DFT results

With MACE-MPA-0 (machine-learned potential), we obtain for Fe2Au6Li [C2/m] a Voigt–Reuss–Hill shear modulus of 27.13 GPa, a Hill Young's modulus E_H of 75.64 GPa, a ν_VRH of 0.394, a longitudinal sound velocity v_l (polycrystalline) of 3.251 km/s, a polycrystalline transverse sound velocity of 1.359 km/s and a Debye temperature from elastic constants of 180.4 K. With PET-OMat-S (machine-learned potential), we obtain for tetragonal TaMoCo₅Ni [#123] a Voigt–Reuss–Hill shear modulus of 120.4 GPa, a Hill Young's modulus E_H of 307.0 GPa, an elastic tensor component C11 of 337.3 GPa, an elastic tensor component C12 of 167.3 GPa, an elastic tensor component C13 of 173.1 GPa and an elastic tensor component C33 of 341.7 GPa. Calculations on trigonal GaAl₄BAs₆ [#156] with DFT-r2SCAN yield a Voigt–Reuss–Hill shear modulus of 47.59 GPa, a Hill Young's modulus E_H of 119.1 GPa, an elastic tensor component C11 of 144.9 GPa, an elastic tensor component C12 of 48.88 GPa and an elastic tensor component C13 of 39.58 GPa. With PET-OMat-S (machine-learned potential), we obtain for tetragonal MnFeCoNi₉ [#99] a Voigt–Reuss–Hill shear modulus of 92.55 GPa, a Hill Young's modulus E_H of 236.0 GPa, an elastic tensor component C11 of 248.3 GPa, an elastic tensor component C12 of 137.5 GPa, an elastic tensor component C13 of 138.4 GPa and an elastic tensor component C33 of 248.1 GPa. Calculations on tetragonal Fe₇Co [#139] with DFT-PBEsol yield a Voigt–Reuss–Hill shear modulus of 100.1 GPa, a Hill Young's modulus E_H of 258.4 GPa, an elastic tensor component C11 of 352.3 GPa, an elastic tensor component C12 of 110.2 GPa, an elastic tensor component C13 of 154.6 GPa and an elastic tensor component C33 of 302.6 GPa. With DFT-r2SCAN, we obtain for trigonal MgCd₂HgS₄ [#156] (on the lattice of MgCd2HgSe4) a Voigt–Reuss–Hill shear modulus of 19.34 GPa, a Hill Young's modulus E_H of 48.19 GPa, an elastic tensor component C11 of 59.29 GPa, an elastic tensor component C12 of 20.95 GPa and an elastic tensor component C13 of 14.79 GPa. With MACE-MPA-0 (machine-learned potential), we obtain for monoclinic IrAgCu₂ [#10] a Voigt–Reuss–Hill shear modulus of 51.35 GPa, a Hill Young's modulus E_H of 139.3 GPa, a ν_VRH of 0.356, a longitudinal sound velocity v_l (polycrystalline) of 4.286 km/s, a polycrystalline transverse sound velocity of 2.027 km/s and a Debye temperature from elastic constants of 280.5 K. Calculations on rhombohedral In₄Al₃NAs₆ [#160] with PET-OMat-S (machine-learned potential) yield a Voigt–Reuss–Hill shear modulus of 30.56 GPa, a Hill Young's modulus E_H of 78.34 GPa, an elastic tensor component C11 of 102.4 GPa, an elastic tensor component C12 of 38.81 GPa, an elastic tensor component C13 of 33.46 GPa and an elastic tensor component C33 of 123.2 GPa. Calculations on tetragonal ordered W₁.₅Mo₁.₅Ni [#99] with EAM (force field) yield a Voigt–Reuss–Hill shear modulus of 36.76 GPa, a Hill Young's modulus E_H of 100.3 GPa, an elastic tensor component C11 of 140.8 GPa, an elastic tensor component C12 of 115.4 GPa, an elastic tensor component C13 of 113.8 GPa and an elastic tensor component C33 of 137.4 GPa. Calculations on Zn2SnAs3 [Cm] (Cm order) with MACE-MPA-0 (machine-learned potential) yield a Voigt–Reuss–Hill shear modulus of 18.89 GPa, a Hill Young's modulus E_H of 50.47 GPa, a maximum phonon frequency at Γ (simulation cell) of 228.1 cm⁻¹, a configurational energy (Cc ordering taken as zero) of 17.46 meV per atom, a ν_VRH of 0.336 and a longitudinal sound velocity v_l (polycrystalline) of 3.853 km/s. Calculations on trigonal YAlSi₂ [#164] with PET-OMat-S (machine-learned potential) yield a Voigt–Reuss–Hill shear modulus of 38.60 GPa, a Hill Young's modulus E_H of 99.69 GPa, an elastic tensor component C11 of 130.6 GPa, an elastic tensor component C12 of 67.40 GPa, an elastic tensor component C13 of 49.83 GPa and an elastic tensor component C33 of 123.7 GPa. Calculations on ThSi2-type YSi₂ [#141] with PET-OMat-S (machine-learned potential) yield a Voigt–Reuss–Hill shear modulus of 23.72 GPa, a Hill Young's modulus E_H of 64.91 GPa, an elastic tensor component C11 of 105.7 GPa, an elastic tensor component C12 of 81.32 GPa, an elastic tensor component C13 of 67.01 GPa and an elastic tensor component C33 of 101.1 GPa. Calculations on monoclinic MgCd₂Sc₆Pb₃ [#12] with MACE-MPA-0 (machine-learned potential) yield a Voigt–Reuss–Hill shear modulus of 28.79 GPa, a Hill Young's modulus E_H of 73.97 GPa, a ν_VRH of 0.285, a longitudinal sound velocity v_l (polycrystalline) of 3.742 km/s, a polycrystalline transverse sound velocity of 2.052 km/s and a Debye temperature from elastic constants of 239.2 K. Calculations on monoclinic Cr₆CSe₂ [#12] with PET-OMat-S (machine-learned potential) yield a Voigt–Reuss–Hill shear modulus of 29.68 GPa, a Hill Young's modulus E_H of 81.61 GPa, a ν_VRH of 0.375, a longitudinal sound velocity v_l (polycrystalline) of 4.572 km/s, a polycrystalline transverse sound velocity of 2.046 km/s and a Debye temperature from elastic constants of 295.8 K. Calculations on tetragonal Li₃VO₄ [#121] with PET-OMat-S (machine-learned potential) yield a Voigt–Reuss–Hill shear modulus of 38.71 GPa, a Hill Young's modulus E_H of 96.83 GPa, an elastic tensor component C11 of 99.81 GPa, an elastic tensor component C12 of 43.73 GPa, an elastic tensor component C13 of 48.89 GPa and an elastic tensor component C33 of 99.92 GPa. With optB88-vdW, we obtain for CaSe [P63/mmc] a Voigt–Reuss–Hill shear modulus of 33.06 GPa, a Hill Young's modulus E_H of 81.23 GPa, an elastic tensor component C11 of 90.06 GPa, an elastic tensor component C12 of 33.17 GPa and an elastic tensor component C13 of 21.78 GPa. Calculations on cubic IrPd₇ [#225] with GFN1-xTB (tight binding) yield a Voigt–Reuss–Hill shear modulus of 22.96 GPa, a Hill Young's modulus E_H of 65.71 GPa, an elastic tensor component C11 of 174.9 GPa, an elastic tensor component C12 of 149.7 GPa, an elastic tensor component C44 of 34.27 GPa and a ν_VRH of 0.431. With MACE-MPA-0 (machine-learned potential), we obtain for orthorhombic TiAu₃ [#59] a Voigt–Reuss–Hill shear modulus of 45.12 GPa, a Hill Young's modulus E_H of 122.8 GPa, a ν_VRH of 0.361, a longitudinal sound velocity v_l (polycrystalline) of 3.678 km/s, a polycrystalline transverse sound velocity of 1.716 km/s and a Debye temperature from elastic constants of 222.4 K. With DFT-PBEsol, we obtain for cubic MgRh₂S₄ [#227] (on the lattice of MnRh2S4) a Voigt–Reuss–Hill shear modulus of 25.35 GPa, a Hill Young's modulus E_H of 71.91 GPa, an elastic tensor component C11 of 164.1 GPa, an elastic tensor component C12 of 138.8 GPa and an elastic tensor component C44 of 40.24 GPa. With DFT-PBEsol, we obtain for rhombohedral Cd₃HgS₂Se₂ [#160] a Voigt–Reuss–Hill shear modulus of 15.95 GPa, a Hill Young's modulus E_H of 43.73 GPa, an elastic tensor component C11 of 83.11 GPa, an elastic tensor component C12 of 45.28 GPa and an elastic tensor component C13 of 40.29 GPa. Calculations on Mg2Cd2ZnS5 [Cm] with MACE-MPA-0 (machine-learned potential) yield a Voigt–Reuss–Hill shear modulus of 19.48 GPa, a Hill Young's modulus E_H of 52.37 GPa, a ν_VRH of 0.344, a longitudinal sound velocity v_l (polycrystalline) of 4.842 km/s, a polycrystalline transverse sound velocity of 2.359 km/s and a Debye temperature from elastic constants of 274.8 K. Calculations on triclinic HfZr₂CrC₄ [#1] (P1 order) with MACE-MPA-0 (machine-learned potential) yield a Voigt–Reuss–Hill shear modulus of 144.4 GPa, a Hill Young's modulus E_H of 352.9 GPa, a maximum phonon frequency at Γ (simulation cell) of 699.2 cm⁻¹, a configurational energy (C2/m ordering taken as zero) of 8.409 meV per atom, a ν_VRH of 0.222 and a longitudinal sound velocity v_l (polycrystalline) of 7.145 km/s. Calculations on rhombohedral HfTa₃Nb₃C₇ [#160] with SevenNet-0 (machine-learned potential) yield a Voigt–Reuss–Hill shear modulus of 134.1 GPa, a Hill Young's modulus E_H of 349.5 GPa, an elastic tensor component C11 of 461.3 GPa, an elastic tensor component C12 of 190.4 GPa, an elastic tensor component C13 of 231.8 GPa and an elastic tensor component C33 of 426.3 GPa. With SevenNet-0 (machine-learned potential), we obtain for trigonal Zn₃Se₂Te [#156] a Voigt–Reuss–Hill shear modulus of 16.94 GPa, a Hill Young's modulus E_H of 45.73 GPa, an elastic tensor component C11 of 77.68 GPa, an elastic tensor component C12 of 39.41 GPa, an elastic tensor component C13 of 33.75 GPa and an elastic tensor component C33 of 88.42 GPa. With PET-OMat-S (machine-learned potential), we obtain for Lu2SSe2 [Immm] a Voigt–Reuss–Hill shear modulus of 28.92 GPa, a Hill Young's modulus E_H of 71.82 GPa, a ν_VRH of 0.242, a longitudinal sound velocity v_l (polycrystalline) of 3.524 km/s, a polycrystalline transverse sound velocity of 2.057 km/s and a Debye temperature from elastic constants of 228.6 K. With PET-MAD-S 1.6 (machine-learned potential), we obtain for trigonal Zr₃TiSb₂As₂ [#164] (P3m1 order with 5% unlike pairs) a Voigt–Reuss–Hill shear modulus of 54.82 GPa, a Hill Young's modulus E_H of 139.8 GPa, a maximum phonon frequency at Γ (simulation cell) of 269.0 cm⁻¹, a ν_VRH of 0.275, a longitudinal sound velocity v_l (polycrystalline) of 5.078 km/s and a polycrystalline transverse sound velocity of 2.828 km/s. With SevenNet-l3i5 (machine-learned potential), we obtain for trigonal InGa₅AsSb₅ [#156] a Voigt–Reuss–Hill shear modulus of 17.72 GPa, a Hill Young's modulus E_H of 44.17 GPa, an elastic tensor component C11 of 54.62 GPa, an elastic tensor component C12 of 17.08 GPa, an elastic tensor component C13 of 14.72 GPa and an elastic tensor component C33 of 59.20 GPa. With PET-OMAD-S (machine-learned potential), we obtain for tetragonal LaAu₄Al₃ [#123] (on the lattice of LaAu4Ga3) a Voigt–Reuss–Hill shear modulus of 25.32 GPa, a Hill Young's modulus E_H of 69.98 GPa, an elastic tensor component C11 of 135.0 GPa, an elastic tensor component C12 of 66.30 GPa, an elastic tensor component C13 of 83.75 GPa and an elastic tensor component C33 of 161.5 GPa. Calculations on trigonal MgCdBe₂Te₄ [#156] with DFT-r2SCAN yield a Voigt–Reuss–Hill shear modulus of 19.77 GPa, a Hill Young's modulus E_H of 51.88 GPa, an elastic tensor component C11 of 71.48 GPa, an elastic tensor component C12 of 29.45 GPa and an elastic tensor component C13 of 27.33 GPa. With MACE-MPA-0 (machine-learned potential), we obtain for cubic Gd₃SnS [#221] a Voigt–Reuss–Hill shear modulus of 20.71 GPa, a Hill Young's modulus E_H of 55.49 GPa, an elastic tensor component C11 of 121.1 GPa, an elastic tensor component C12 of 25.88 GPa, an elastic tensor component C44 of 10.95 GPa and a ν_VRH of 0.340. With MACE-MPA-0 (machine-learned potential), we obtain for trigonal CaMg₂Hf₉P₃ [#164] a Voigt–Reuss–Hill shear modulus of 44.89 GPa, a Hill Young's modulus E_H of 117.9 GPa, an elastic tensor component C11 of 160.3 GPa, an elastic tensor component C12 of 66.14 GPa, an elastic tensor component C13 of 87.75 GPa and an elastic tensor component C33 of 143.1 GPa. Calculations on rhombohedral ordered Al₀.₅Ga₁.₅Te₃ [#148] with MACE-MPA-0 (machine-learned potential) yield a Voigt–Reuss–Hill shear modulus of 14.20 GPa, a Hill Young's modulus E_H of 37.34 GPa, an elastic tensor component C11 of 57.23 GPa, an elastic tensor component C12 of 27.77 GPa, an elastic tensor component C13 of 21.00 GPa and an elastic tensor component C33 of 49.86 GPa.